[dielectric-dependent r2SCAN hybrid on r2SCAN geometries] silicon in No. 227, W interstitial at the Lomer dislocation, Burgers vector 1/2⟨110⟩, line along ⟨110⟩, glide plane (001), core structure: 5/7 ring, one defect per 15.4 Å of line (remark: the same calculation in r2SCAN missed its lab check; the crystal between the cell's cores is strongly sheared): binding energy to the dislocation in charge state 0 (positive = attractive) = 1.11 eV
[HSE06 on r2SCAN geometries] silicon carbide in No. 216, substitutional Al on the Si site at the C core of the Lomer edge dislocation, Burgers vector 1/2⟨110⟩, line along ⟨110⟩, glide plane (001), core structure: 5/7 ring, one defect per 12.3 Å of line (remark: the same calculation in r2SCAN missed its lab check in Si; the crystal between the cell's cores is strongly sheared): defect–dislocation interaction energy, attraction counted as positive, Fermi energy 0.34 eV above the valence band edge = 1.22 eV, defect–dislocation interaction energy, attraction counted as positive, Fermi energy 2.18 eV above the valence band edge = 1.22 eV